Ag2GaBSSe3 (P1), +2% biaxial strain in the (001) plane, other dimensions held; HSE06; calculated VBM–CBM gap 2.01 eV
monoclinic barium bismuthate (C2/m, no. 12); HSE06; calculated VBM–CBM gap 0.69 eV
RaTe₂ (C2/c, no. 15); AM05; calculated VBM–CBM gap 0.31 eV
Al₂As₃In₂N (Amm2, no. 38); LDA; calculated VBM–CBM gap 0.00 eV
CaZn3 (Pm-3m); PBEsol; calculated VBM–CBM gap 0.00 eV
Al₂Ga₂S₃Se₂Te (P1, no. 1); r2SCAN; calculated VBM–CBM gap 2.23 eV
Cu₄KNb₂S₈Tl (Pm, no. 6), (100) in-plane biaxial strain of +2%; PBEsol; calculated VBM–CBM gap 1.50 eV
cubic gallium nitride, at 3 GPa; mBJ; calculated VBM–CBM gap 2.96 eV [experiment: GaN (zincblende, F-43m) at ambient pressure: band gap 3.3 eV (0 K, direct)]